We ran RPBE on r2SCAN geometries on a recoiling Si atom in SiGe (space group F-43m) (bonded to 4 Ge, 144-atom cell at 0 K, kicked along [1 1 0.17], 28° from pointing at a bonded neighbour, on a line that passes 0.5 Å from the Si atom 3.9 Å ahead, one trajectory after a recoil of 22.6 eV) (remark: not checked against measurements) and found that its excess energy of the relaxed damaged cell over the undamaged cell is 2.60 eV.
When the Mg recoil in MgO (space group Fm-3m) (184-atom simulation box at 0 K, 6 bonded O neighbours, knock-on along [-0.1 0.11 -1] at 8° to the direction towards one of them, O atom 2.1 Å forward along the recoil axis and 0.3 Å off it) is calculated with r2SCAN molecular dynamics (remark: not checked against measurements), the E<sub>stored</sub> (relaxed defects, E<sub>PKA</sub> = 97.2 eV) is 10.05 eV and the E<sub>stored</sub> (relaxed defects, E<sub>PKA</sub> = 106 eV) is 10.05 eV.
We ran RPBE on r2SCAN geometries on a recoiling Si atom in Si3N4 (β-Si3N4 structure, bonded to 4 N, 182-atom cell at 0 K, kicked along [0.23 0.03 -0.26 1], 60° from pointing at a bonded neighbour, on a line that passes 1.2 Å from the N atom 3.4 Å ahead, one trajectory after a recoil of 35.7 eV) (remark: not checked against measurements; run without spin, though a magnetic state lies lower) and found that its excess energy of the relaxed damaged cell over the undamaged cell is 13.72 eV.
When a recoiling O atom in HfO2 (monoclinic baddeleyite structure, axes a < b < c, β = 99°, bonded to 4 Hf, 192-atom cell at 0 K, kicked along [1 0.07 0.37], 61° from pointing at a bonded neighbour, on a line that passes 0.9 Å from the O atom 2.8 Å ahead, one trajectory after a recoil of 27.1 eV) is calculated with HSE06 on r2SCAN geometries (remark: not checked against measurements), the excess energy of the relaxed damaged cell over the undamaged cell is 5.28 eV.
We ran HSE06 on r2SCAN geometries on the Si recoil in SiC (space group P6<sub>3</sub>mc) (single 24.8 eV recoil event, 4H structure, one of the nonequivalent lattice sites, 4-fold coordinated by C, 192-atom simulation cell, T = 0 K, initial velocity along [0 1 -1 0.21] at 68° to a nearest-neighbor direction, aimed 1.7 Å wide of the Si atom 2.6 Å ahead) (remark: not checked against measurements) and found that its excess energy of the relaxed damaged cell over the undamaged cell is 14.52 eV.
We ran RPBE on r2SCAN geometries on the Al recoil in Al<sub>2</sub>O<sub>3</sub> (corundum-type, single 88.7 eV recoil event in a cell of 190 atoms at 0 K, primary knock-on atom bonded to 6 O, launched ~3° off [10-10] and 37° off the vector to a bonded neighbour, aimed to miss the Al atom 2.7 Å ahead by 0.6 Å) (remark: not checked against measurements) and found that its excess energy of the relaxed damaged cell over the undamaged cell is 7.86 eV.
When the As recoil in GaAs (space group F-43m) (E<sub>PKA</sub> = 22.6 eV, one run, T = 0 K, 144 atoms, CN = 4 (Ga), initial velocity along [-0.2 -1 -0.57], 29° off the PKA→bonded neighbor vector, impact parameter b = 1.2 Å to Ga 2.1 Å ahead) is calculated with RPBE on r2SCAN geometries (remark: not checked against measurements), the excess energy of the relaxed damaged cell over the undamaged cell is 2.40 eV.
We ran r²SCAN on the Ge recoil in Ge (space group Fd-3m) (E<sub>PKA</sub> = 32.6 eV, single run, coordination 4 Ge, 144-atom box, 0 K, recoil angle ≈3° to [110] and 37° to a PKA-to-neighbor bond vector, impact parameter b = 0.2 Å for Ge 4.0 Å ahead) (remark: not checked against measurements) and found that its excess energy of the relaxed damaged cell over the undamaged cell is 6.16 eV.